At the r2SCAN+U level, Gd7Ti8O26 (P1) shows a shear modulus of 67.5 GPa, a Young's modulus (Y) of 172 GPa, a ν of 0.27, a ρ of 5.90 g/cm^3, a bulk modulus (K) of 123 GPa and a universal anisotropy index A^U of 0.29.
In experiments on Na3Ca3InP4 (phase not stated), the density is 2.62 g/cm³ (200 K, hexagonal, X-ray density). According to r²SCAN, Na3Ca3InP4 (P63mc) has a shear modulus of 17.7 GPa, a Young's modulus (Y) of 46.4 GPa, a ν of 0.31, a ρ of 2.64 g/cm^3, a bulk modulus (K) of 40.9 GPa and a universal anisotropy index A^U of 0.65.
According to r²SCAN, La2Ag3Zn (Cm) has a shear modulus of 17.1 GPa, a Young's modulus (Y) of 46.7 GPa, a ν of 0.37, a ρ of 7.74 g/cm^3, a bulk modulus (K) of 55.8 GPa and a universal anisotropy index A^U of 0.27.
According to r²SCAN, Ca5VN5 (Pbcm) has a shear modulus of 55.5 GPa, a Young's modulus (Y) of 141 GPa, a ν of 0.27, a ρ of 3.18 g/cm^3, a bulk modulus (K) of 101 GPa and a universal anisotropy index A^U of 0.18.
According to r2SCAN+rVV10, C7H5MnNO5 (P21/c) has a shear modulus of 16.1 GPa, a Young's modulus (Y) of 41.8 GPa, a ν of 0.30, a ρ of 2.14 g/cm^3, a bulk modulus (K) of 32.0 GPa and a universal anisotropy index A^U of 2.7.
According to r²SCAN, bismuth copper oxysulfide (P4/nmm) has a shear modulus of 37.2 GPa, a Young's modulus (Y) of 98.8 GPa, a ν of 0.33, a ρ of 8.29 g/cm^3, a bulk modulus (K) of 93.4 GPa and a universal anisotropy index A^U of 0.32.
At the r²SCAN level, PrCo2B2 (I4/mmm) shows a shear modulus of 95.9 GPa, a Young's modulus (Y) of 237 GPa, a ν of 0.23, a ρ of 7.23 g/cm^3, a bulk modulus (K) of 145 GPa and a universal anisotropy index A^U of 0.38.
According to r²SCAN, Mg12In3Bi (P4/mmm) has a shear modulus of 21.4 GPa, a Young's modulus (Y) of 55.2 GPa, a ν of 0.29, a ρ of 3.88 g/cm^3, a bulk modulus (K) of 44.4 GPa and a universal anisotropy index A^U of 0.04.
According to r²SCAN, V6MoMn (P4/mmm) has a shear modulus of 35.5 GPa, a Young's modulus (Y) of 98.6 GPa, a ν of 0.39, a ρ of 7.12 g/cm^3, a bulk modulus (K) of 147 GPa and a universal anisotropy index A^U of 5.1.
At the r²SCAN level, Sr2Pt2GaSn3 (Cm) shows a shear modulus of 27.9 GPa, a Young's modulus (Y) of 72.6 GPa, a ν of 0.30, a ρ of 8.47 g/cm^3, a bulk modulus (K) of 55.1 GPa and a universal anisotropy index A^U of 1.2.
At the r2SCAN+rVV10 level, KMnBi (P4/nmm) shows a shear modulus of 15.3 GPa, a Young's modulus (Y) of 38.2 GPa, a ν of 0.25, a ρ of 5.48 g/cm^3, a bulk modulus (K) of 25.1 GPa and a universal anisotropy index A^U of 0.75.
At the r2SCAN+rVV10 level, Y6GeAs2Te3 (C2/m) shows a shear modulus of 47.0 GPa, a Young's modulus (Y) of 116 GPa, a ν of 0.23, a ρ of 5.86 g/cm^3, a bulk modulus (K) of 72.5 GPa and a universal anisotropy index A^U of 0.85.
At the r²SCAN level, ZnScInF6 (P312) shows a shear modulus of 11.6 GPa, a Young's modulus (Y) of 31.4 GPa, a ν of 0.36, a ρ of 3.72 g/cm^3, a bulk modulus (K) of 31.2 GPa and a universal anisotropy index A^U of 1.3.
According to r²SCAN, Zr5TiAl3 (P63/mcm) has a shear modulus of 59.8 GPa, a Young's modulus (Y) of 151 GPa, a ν of 0.26, a ρ of 5.37 g/cm^3, a bulk modulus (K) of 106 GPa and a universal anisotropy index A^U of 0.16.
According to r²SCAN, Ba3SrMg (C2/m) has a shear modulus of 6.1 GPa, a Young's modulus (Y) of 15.3 GPa, a ν of 0.25, a ρ of 3.18 g/cm^3, a bulk modulus (K) of 10.4 GPa and a universal anisotropy index A^U of 1.6.
At the r²SCAN level, Al2C (P63/mmc) shows a shear modulus of 102 GPa, a Young's modulus (Y) of 243 GPa, a ν of 0.19, a ρ of 2.78 g/cm^3, a bulk modulus (K) of 131 GPa and a universal anisotropy index A^U of 1.1.
At the r²SCAN level, HfIrGa2 (Cmcm) shows a shear modulus of 63.3 GPa, a Young's modulus (Y) of 169 GPa, a ν of 0.33, a ρ of 12.9 g/cm^3, a bulk modulus (K) of 163 GPa and a universal anisotropy index A^U of 1.3.
According to r²SCAN, Sr5Si3 (I4/mcm) has a shear modulus of 23.8 GPa, a Young's modulus (Y) of 57.9 GPa, a ν of 0.22, a ρ of 3.35 g/cm^3, a bulk modulus (K) of 33.8 GPa and a universal anisotropy index A^U of 0.27.
At the r2SCAN+rVV10 level, KMnTe2 (I-4m2) shows a shear modulus of 8.9 GPa, a Young's modulus (Y) of 23.9 GPa, a ν of 0.35, a ρ of 4.43 g/cm^3, a bulk modulus (K) of 25.9 GPa and a universal anisotropy index A^U of 2.0.
According to r²SCAN, Fe2PdPt (Cmmm) has a shear modulus of 82.4 GPa, a Young's modulus (Y) of 217 GPa, a ν of 0.32, a ρ of 12.4 g/cm^3, a bulk modulus (K) of 199 GPa and a universal anisotropy index A^U of 0.84.
According to r²SCAN, Fe8Al2Si (C2/m) has a shear modulus of 54.5 GPa, a Young's modulus (Y) of 146 GPa, a ν of 0.34, a ρ of 6.66 g/cm^3, a bulk modulus (K) of 148 GPa and a universal anisotropy index A^U of 8.8.
According to r²SCAN, Ca2Rh2Zn3 (C2/m) has a shear modulus of 29.6 GPa, a Young's modulus (Y) of 77.0 GPa, a ν of 0.30, a ρ of 5.98 g/cm^3, a bulk modulus (K) of 60.7 GPa and a universal anisotropy index A^U of 1.1.
At the r2SCAN+U level, CrSb(PO4)2 (P21/m) shows a shear modulus of 36.3 GPa, a Young's modulus (Y) of 91.2 GPa, a ν of 0.25, a ρ of 3.99 g/cm^3, a bulk modulus (K) of 59.1 GPa and a universal anisotropy index A^U of 1.4.
At the r²SCAN level, LaGeTeO6 (P312) shows a shear modulus of 48.8 GPa, a Young's modulus (Y) of 131 GPa, a ν of 0.35, a ρ of 5.85 g/cm^3, a bulk modulus (K) of 137 GPa and a universal anisotropy index A^U of 0.80.